{"formula": "trigonal Mo2PtC", "sg": "#164", "xc": "r²SCAN", "Pt-site Vzz [×10²¹ V/m²]": -1.99, "asymmetry parameter of the electric field gradient at Pt": 0.00}
{"formula": "orthorhombic Hf6Ru5Ir", "sg": "#71", "xc": "r²SCAN", "Ir-site Vzz [×10²¹ V/m²]": 1.83, "asymmetry parameter of the electric field gradient at Ir": 0.06, "Ir quadrupolar coupling constant CQ (absolute value) [MHz]": 36.1, "highest Ir NQR frequency [MHz]": 18.1}
{"formula": "MgPt6Cu", "sg": "Fm-3m", "xc": "r²SCAN", "Pt-site Vzz [×10²¹ V/m²]": 9.17, "asymmetry parameter of the electric field gradient at Pt": 0.91}
{"formula": "La3Os2O10", "sg": "C2/m", "xc": "r²SCAN", "Os-site Vzz [×10²¹ V/m²]": 25.5, "asymmetry parameter of the electric field gradient at Os": 0.04, "Os quadrupolar coupling constant CQ (absolute value) [MHz]": 530, "highest Os NQR frequency [MHz]": 265}
{"formula": "Cu4Au", "sg": "C2/m", "xc": "r²SCAN", "Au-site Vzz [×10²¹ V/m²]": -9.06, "asymmetry parameter of the electric field gradient at Au": 0.25, "Au quadrupolar coupling constant CQ (absolute value) [MHz]": 120, "highest Au NQR frequency [MHz]": 60.6}
{"formula": "monoclinic Cu6AuZn2", "sg": "#12", "xc": "r²SCAN", "Au-site Vzz [×10²¹ V/m²]": -8.38, "asymmetry parameter of the electric field gradient at Au": 0.71, "Au quadrupolar coupling constant CQ (absolute value) [MHz]": 111, "highest Au NQR frequency [MHz]": 59.9, "asymmetry parameter of the electric field gradient at Zn": 0.13}
{"formula": "tetragonal Sc2IrSi2", "sg": "#127", "xc": "r²SCAN", "Ir-site Vzz [×10²¹ V/m²]": 5.86, "asymmetry parameter of the electric field gradient at Ir": 0.00}
{"formula": "orthorhombic Yb2Au", "sg": "#62", "xc": "r²SCAN", "Au-site Vzz [×10²¹ V/m²]": -8.36, "asymmetry parameter of the electric field gradient at Au": 0.39, "Au quadrupolar coupling constant CQ (absolute value) [MHz]": 111, "highest Au NQR frequency [MHz]": 56.7}